Computed values

Sr3GeO5 (P4/ncc, tetragonal) by DFT-r2SCAN => electron mass m* in the basal (ab) plane 0.42 mₑ, c-axis electron effective mass 0.40 mₑ
SnTi4N2Se (P-6m2, hexagonal) by DFT-r2SCAN => calculated E_gap 0.0 eV
Ag4LaBa3 (Pm, monoclinic) by DFT-r2SCAN => Ba 5p PDOS per atom integrated over occupied states 6.0, centre of gravity of the occupied Ba 5p states with respect to the Fermi energy -14.30 eV, La 5d PDOS per atom integrated over occupied states 2.4, centre of gravity of the occupied La 5d states with respect to the Fermi energy -1.43 eV, La 4f PDOS per atom integrated over occupied states 0.1, centre of gravity of the occupied La 4f states with respect to the Fermi energy -1.97 eV
Rh5NiSe8 (F-43m, cubic) by DFT-r2SCAN => ε2^inter(0.5 eV) 59, ε2^inter(0.75 eV) 21, ε2^inter(1 eV) 11, ε2^inter(1.25 eV) 13, ε2^inter(1.5 eV) 19, ε2^inter(2 eV) 18
V4SiC2As (P-6m2, hexagonal) by DFT-r2SCAN => bulk modulus B 215 GPa
SnSrCs2Br6 (P4/mmm, tetragonal) by r2SCAN+rVV10 => valence-band separation Ev1 − Ev2 2.14 eV
U2Ca3SrN6 (C2/m, monoclinic) by r2SCAN shifted to the HSE06 gap => RI at 589 nm (8° from the c axis) 2.46, n (λ = 589 nm, E at 3° to b) 2.60, n(589 nm) nearly ⊥ bc 2.73
In4GeS3 (Pmmn, orthorhombic) by r2SCAN+rVV10 => ε2^inter(3 eV) 9.9, ε2^inter(5 eV) 8.5
Ta2CSe2 (R-3m, rhombohedral) by r2SCAN+rVV10 => bulk modulus B 70 GPa
Ca2Cu3Ga4Si (P-4m2) by DFT-r2SCAN => ε2^inter(0.5 eV) 62, ε2^inter(0.75 eV) 63, ε2^inter(1 eV) 30, ε2^inter(1.25 eV) 15, ε2^inter(1.5 eV) 9.4, ε2^inter(2 eV) 16
Mg5SrBa4 (P4/mmm, tetragonal) by DFT-r2SCAN => Bader volume averaged over Ba sites 36.6 Å³, Bader volume averaged over Sr sites 26.1 Å³, Bader volume averaged over Mg sites 47.4 Å³
CoCuAg2F6 (P2_1/c, monoclinic) by r2SCAN+U shifted to the HSE06 gap => index of refraction along b at a wavelength of 589 nm 1.68, n (λ = 589 nm, E at 17° to a) 1.68, RI at 589 nm (19° from the c axis) 1.73